* the aqueous equilibrium [Al(H2O)6]³⁺ + C7H3NO4²⁻ ⇌ [Al(C7H3NO4)(H2O)3]⁺ + 3 H2O, ligand, in any protonation state: dipicolinate: DLPNO-CCSD(T)/CBS//B3LYP-D4 plus ωB97M-V/SMD solvation with no outer waters (remark: the same calculation in ωB97M-V/SMD missed its lab check; the method's mean absolute error on like measurements is 9.5 log units) log10 K_assoc at T = 25 °C 29.2
* reaction [Mn(H2O)6]²⁺ + NH3 ⇌ [Mn(NH3)(H2O)6]²⁺ in aqueous solution: r2SCAN-D4/SMD//B3LYP-D4 with no outer waters (remark: the same calculation in ωB97M-V/SMD missed its lab check; the method's mean absolute error on like measurements is 8.8 log units) log10 K_assoc at T = 25 °C 0.4
* ligand exchange [Mn(H2O)6]²⁺ + C6H4O2²⁻ ⇄ [Mn(C6H4O2)(H2O)4]⁰ + 2 H2O in aqueous medium, ligand, in any protonation state: catecholate: PBE0-D3(BJ)/SMD//B3LYP-D4 with 12 explicit outer waters (remark: the same calculation in ωB97M-V/SMD missed its lab check; the method's mean absolute error on like measurements is 2.2 log units) log10 K_assoc at T = 25 °C 12.5
* binding of Cl⁻ to [AuCl3(H2O)] in water to give [AuCl4]⁻ and H2O: ωB97M-V/SMD//B3LYP-D4 with 12 explicit outer waters plus a DLPNO-CCSD(T) correction found without them (remark: the same calculation in ωB97M-V/SMD missed its lab check; the method's mean absolute error on like measurements is 2.3 log units) log10 K_assoc at T = 25 °C 6.9
* ligand exchange [Cu(H2O)6]²⁺ + S2O3²⁻ ⇄ [Cu(S2O3)(H2O)3]⁰ + 3 H2O in aqueous medium, ligand, in any protonation state: thiosulfate: ωB97M-V/SMD//B3LYP-D4 with 12 explicit outer waters (remark: this method missed its lab check; the method's mean absolute error on like measurements is 1.8 log units) log10 K_assoc at T = 25 °C 8.3, standard Gibbs free energy change for the reaction at 25 °C -47.3 kJ mol⁻¹
* reaction of [Ga(H2O)6]³⁺ with C2H2N3⁻ in water to give [Ga(C2H3N3)(OH)(H2O)4]²⁺ and H2O, ligand, in any protonation state: 1,2,4-triazole: ωB97M-V/SMD//B3LYP-D4 with 12 explicit outer waters plus a DLPNO-CCSD(T) correction found without them (remark: the same calculation in ωB97M-V/SMD missed its lab check; the method's mean absolute error on like measurements is 2.3 log units) log10 K_assoc at T = 25 °C 9.1
* reaction of [Ir(NH3)5(H2O)]³⁺ with NH3 in water to yield [Ir(NH3)6]³⁺ and H2O: r2SCAN-D4/SMD//B3LYP-D4 with 12 explicit outer waters (remark: the same calculation in ωB97M-V/SMD missed its lab check; the method's mean absolute error on like measurements is 1.9 log units) log10 K_assoc at T = 25 °C 6.4
* reaction of [Ru(H2O)6]³⁺ with C3H3NS in water to yield [Ru(C3H3NS)(H2O)5]³⁺ and H2O, ligand, in any protonation state: thiazole: ωB97M-V/SMD//B3LYP-D4 with no outer waters (remark: this method missed its lab check; the method's mean absolute error on like measurements is 8.1 log units) log10 K_assoc at T = 25 °C 7.2, standard Gibbs free energy change for the reaction at 25 °C -40.9 kJ mol⁻¹
* complexation equilibrium [Zn(H2O)6]²⁺ + C4H4O6²⁻ ⇌ [Zn(C4H4O6)(H2O)5] + H2O in water, ligand, in any protonation state: L-tartrate: ωB97M-V/C-PCM//B3LYP-D4 with no outer waters (remark: the same calculation in ωB97M-V/SMD missed its lab check) log10 K_assoc at T = 25 °C 14.7
* the aqueous equilibrium [Ga(H2O)6]³⁺ + H2NSO3⁻ ⇌ [Ga(H2NSO3)(H2O)5]²⁺ + H2O, ligand, in any protonation state: sulfamate: ωB97M-V/SMD//B3LYP-D4 with 12 explicit outer waters (remark: this method missed its lab check; the method's mean absolute error on like measurements is 1.8 log units) log10 K_assoc at T = 25 °C -1.4, standard Gibbs free energy change for the reaction at 25 °C 8.2 kJ mol⁻¹
* reaction [Cd(H2O)7]²⁺ + HO2⁻ ⇌ [Cd(HO2)(H2O)5]⁺ + 2 H2O in aqueous solution, ligand, in any protonation state: peroxide: ωB97M-V/SMD//B3LYP-D4 with 12 explicit outer waters (remark: this method missed its lab check; the method's mean absolute error on like measurements is 1.8 log units) log10 K_assoc at T = 25 °C 3.6, standard Gibbs free energy change for the reaction at 25 °C -20.8 kJ mol⁻¹
* the aqueous equilibrium [Sn(H2O)5]²⁺ + C3H3N2⁻ ⇌ [Sn(C3H4N2)(OH)(H2O)]⁺ + 3 H2O, ligand, in any protonation state: imidazole: ωB97M-V/C-PCM//B3LYP-D4 with no outer waters (remark: the same calculation in ωB97M-V/SMD missed its lab check) log10 K_assoc at T = 25 °C 28.2
* [Au(H2O)2]⁺(aq) + C3H3N2⁻(aq) ⇌ [Au(C3H4N2)(OH)](aq) + H2O, ligand, in any protonation state: imidazole: LC-ωPBE-D3(BJ)/SMD//B3LYP-D4 with no outer waters (remark: the same calculation in ωB97M-V/SMD missed its lab check; the method's mean absolute error on like measurements is 8.8 log units) log10 K_assoc at T = 25 °C 29.8
* binding of Cl⁻ to [TaCl5(H2O)] in water to give [TaCl6]⁻ and H2O: ωB97M-V/SMD//B3LYP-D4 with no outer waters (remark: this method missed its lab check; the method's mean absolute error on like measurements is 8.1 log units) log10 K_assoc at T = 25 °C 11.0, standard Gibbs free energy change for the reaction at 25 °C -63.0 kJ mol⁻¹
* the aqueous equilibrium [Ru(H2O)6]³⁺ + C4H5NO4²⁻ ⇌ [Ru(C4H5NO4)(H2O)3]⁺ + 3 H2O, ligand, in any protonation state: iminodiacetate: ωB97M-V/SMD//B3LYP-D4 with 12 explicit outer waters (remark: this method missed its lab check; the method's mean absolute error on like measurements is 1.8 log units; a structure keeps a stray imaginary mode) log10 K_assoc at T = 25 °C 23.8, standard Gibbs free energy change for the reaction at 25 °C -135.8 kJ mol⁻¹
* the aqueous equilibrium [Ga(H2O)6]³⁺ + CHO2⁻ ⇌ [Ga(CHO2)(H2O)5]²⁺ + H2O, ligand, in any protonation state: formate: ωB97M-V/SMD//B3LYP-D4 with no outer waters (remark: this method missed its lab check; the method's mean absolute error on like measurements is 8.1 log units) log10 K_assoc at T = 25 °C 12.6, standard Gibbs free energy change for the reaction at 25 °C -71.7 kJ mol⁻¹
* reaction [Ru(H2O)6]³⁺ + C6H15NO3 ⇌ [Ru(C6H15NO3)(H2O)3]³⁺ + 3 H2O in aqueous solution, ligand, in any protonation state: triethanolamine: ωB97M-V/SMD//B3LYP-D4 with no outer waters (remark: this method missed its lab check; the method's mean absolute error on like measurements is 8.1 log units) log10 K_assoc at T = 25 °C 19.6, standard Gibbs free energy change for the reaction at 25 °C -112.1 kJ mol⁻¹
* the aqueous equilibrium [Ga(H2O)6]³⁺ + I⁻ ⇌ [GaI(H2O)5]²⁺ + H2O: ωB97M-V/SMD//B3LYP-D4 with 12 explicit outer waters (remark: this method missed its lab check; the method's mean absolute error on like measurements is 1.8 log units) log10 K_assoc at T = 25 °C -6.4, standard Gibbs free energy change for the reaction at 25 °C 36.5 kJ mol⁻¹
* [FeCl(H2O)5]+ + Cl- = [FeCl2(H2O)4] + H2O (aqueous): PBE0-D3(BJ)/SMD//B3LYP-D4 with no outer waters (remark: the same calculation in ωB97M-V/SMD missed its lab check; the method's mean absolute error on like measurements is 8.8 log units) log10 K_assoc at T = 25 °C 5.7
* reaction of [Fe(H2O)6]³⁺ with H2PO2⁻ in water to give [Fe(H2PO2)(H2O)5]²⁺ and H2O, ligand, in any protonation state: hypophosphite: r2SCAN-D4/SMD//B3LYP-D4 with 12 explicit outer waters (remark: the same calculation in ωB97M-V/SMD missed its lab check; the method's mean absolute error on like measurements is 1.9 log units) log10 K_assoc at T = 25 °C 3.6
* reaction of [In(H2O)6]³⁺ with CH2N5⁻ in water to give [In(CH3N5)(OH)(H2O)4]²⁺ and H2O, ligand, in any protonation state: 5-aminotetrazolate: r2SCAN-D4/SMD//B3LYP-D4 with 12 explicit outer waters (remark: the same calculation in ωB97M-V/SMD missed its lab check; the method's mean absolute error on like measurements is 1.9 log units) log10 K_assoc at T = 25 °C 6.0
* Cu(H2O)4+ + CHN4- = Cu(CHN4)(H2O)2 + 2 H2O (in aqueous solution), ligand, in any protonation state: tetrazolate: LC-ωPBE-D3(BJ)/SMD//B3LYP-D4 with no outer waters (remark: the same calculation in ωB97M-V/SMD missed its lab check; the method's mean absolute error on like measurements is 8.8 log units; a structure keeps a stray imaginary mode) log10 K_assoc at T = 25 °C 10.5
* formation of [Cu(C3H3N2)2]⁻ from [Cu(C3H4N2)(OH)] and C3H3N2⁻ in aqueous solution with release of H2O, ligand, in any protonation state: imidazole: ωB97M-V/SMD//B3LYP-D4 with no outer waters (remark: this method missed its lab check; the method's mean absolute error on like measurements is 8.1 log units) log10 K_assoc at T = 25 °C 7.3, standard Gibbs free energy change for the reaction at 25 °C -41.8 kJ mol⁻¹
* inner-sphere complexation of [Pt(H2O)4]²⁺ with Cl⁻ in water to give [PtCl(H2O)3]⁺ and H2O: PBE0-D3(BJ)/SMD//B3LYP-D4 with 12 explicit outer waters (remark: the same calculation in ωB97M-V/SMD missed its lab check; the method's mean absolute error on like measurements is 2.2 log units) log10 K_assoc at T = 25 °C 6.4
* the aqueous equilibrium [Cu(H2O)6]²⁺ + C4H4O6²⁻ ⇌ [Cu(C4H4O6)(H2O)3] + 3 H2O, ligand, in any protonation state: L-tartrate: PBE0-D3(BJ)/SMD//B3LYP-D4 with 12 explicit outer waters (remark: the same calculation in ωB97M-V/SMD missed its lab check; the method's mean absolute error on like measurements is 2.2 log units) log10 K_assoc at T = 25 °C 10.8
* the aqueous equilibrium [Fe(NH3)(H2O)5]³⁺ + NH3 ⇌ [Fe(NH3)2(H2O)4]³⁺ + H2O: ωB97M-V/SMD//B3LYP-D4 with 12 explicit outer waters (remark: this method missed its lab check; the method's mean absolute error on like measurements is 1.8 log units) log10 K_assoc at T = 25 °C 4.6, standard Gibbs free energy change for the reaction at 25 °C -26.0 kJ mol⁻¹
* the aqueous equilibrium [InCl5(H2O)]²⁻ + Cl⁻ ⇌ [InCl6]³⁻ + H2O: PBE0-D3(BJ)/SMD//B3LYP-D4 with no outer waters (remark: the same calculation in ωB97M-V/SMD missed its lab check; the method's mean absolute error on like measurements is 8.8 log units) log10 K_assoc at T = 25 °C -1.2
* the aqueous equilibrium [In(H2O)6]³⁺ + CH4N2O ⇌ [In(CH4N2O)(H2O)5]³⁺ + H2O, ligand, in any protonation state: urea: r2SCAN-D4/SMD//B3LYP-D4 with no outer waters (remark: the same calculation in ωB97M-V/SMD missed its lab check; the method's mean absolute error on like measurements is 8.8 log units) log10 K_assoc at T = 25 °C 2.0
* ligand exchange [Ca(H2O)9]²⁺ + C4H4O6²⁻ ⇄ [Ca(C4H4O6)(H2O)5]⁰ + 4 H2O in aqueous medium, ligand, in any protonation state: L-tartrate: ωB97M-V/C-PCM//B3LYP-D4 with no outer waters (remark: the same calculation in ωB97M-V/SMD missed its lab check) log10 K_assoc at T = 25 °C 11.0
* reaction of [In(H2O)6]³⁺ with C5H5N in water to yield [In(C5H5N)(H2O)5]³⁺ and H2O, ligand, in any protonation state: pyridine: r2SCAN-D4/SMD//B3LYP-D4 with no outer waters (remark: the same calculation in ωB97M-V/SMD missed its lab check; the method's mean absolute error on like measurements is 8.8 log units) log10 K_assoc at T = 25 °C 4.3
* reaction [Zn(H2O)6]²⁺ + H3SiO4⁻ ⇌ [Zn(H3SiO4)(H2O)5]⁺ + H2O in aqueous solution, ligand, in any protonation state: silicate: r2SCAN-D4/SMD//B3LYP-D4 with 12 explicit outer waters (remark: the same calculation in ωB97M-V/SMD missed its lab check; the method's mean absolute error on like measurements is 1.9 log units) log10 K_assoc at T = 25 °C 3.1
* reaction of [Fe(H2O)6]³⁺ with C2H4N4 in water to yield [Fe(C2H5N4)(OH)(H2O)4]³⁺ and H2O, ligand, in any protonation state: 3-amino-1,2,4-triazole: ωB97M-V/C-PCM//B3LYP-D4 with no outer waters (remark: the same calculation in ωB97M-V/SMD missed its lab check) log10 K_assoc at T = 25 °C 12.3